Calculated properties

amorphous phase of In-Ga-Zn-O with 2:3:1 cation stoichiometry, O atom (bonded to 2 In, 1 Ga and 1 Zn; 3.61 Å from the defect) at an O vacancy holding two H (charge +2; as one H on metal and a hydroxyl; the missing O was bonded to 1 In and 2 Ga; nearest metals Ga at 2.0 Å, In at 2.0 Å, Ga at 2.5 Å, Zn at 3.5 Å and Ga at 3.5 Å) by HSE06 on r2SCAN geometries (remark: such values missed their lab check; a learned potential made the glass) → ¹⁷O quadrupolar coupling constant C_Q 3.77 MHz
SrCo2Al9 (P6/mmm), cell and coordinates from the r²SCAN meta-GGA by r2SCAN with spin–orbit coupling + Boltzmann transport with a constant mean free path (remark: the same calculation in r2SCAN missed its lab check) → apparent carrier concentration from the magnitude of the mean Hall coefficient at 295 K 0.580 ×10²² cm⁻³, 295 K Hall mobility per nm of MFP 3.19 cm² V⁻¹ s⁻¹
gaseous Ti(HCOO)Cl3 by ωB97X-D3(BJ) → magnitude of the dipole moment 2.71 D
CH3-functionalized a-SiO2 with 4.1 Si-CH3 sites per nm², surface Si atom (bonded to 2 O and C, and to C of the adsorbate; 2.2 Å below the adsorbate-free surface's top heavy atom) beside reacted AlEt3 (split into C4H10Al (on O) and C2H5 (on Si)), θ = 0.69 nm⁻² by HSE06 ΔSCF on r2SCAN+rVV10 geometries (remark: its lab check passed, but had no case like this; one small patch, and a learned potential made the glass; other products may be lower) → binding energy Eb of the silicon 2p3/2 level with respect to the vacuum level of the surface without adsorbates (calibrated to one measured line) 106.56 eV, silicon 2p3/2 core-electron binding energy shift (ΔCEBE) from the same level in the substrate -1.54 eV